DFT results

* Zn2Co2N (P4/mmm): vdW-DF2 (remark: doubtful: the cell and its end members may not have kept one structure) E_mix (ref. Co4N and Zn4N, both Pm-3m) -68.28 meV/atom
* Zn3CoN (P4/mmm): PBEsol (remark: doubtful: the cell and its end members may not have kept one structure) E_mix (ref. Co4N and Zn4N, both Pm-3m) -53.37 meV/atom